formula	system	method	remark	work function [eV]
In2SeS	Sb substituting for Se in a sheet, under -1.2% of biaxial strain in its plane, 25% Sb	r²SCAN+rVV10	doubtful	5.87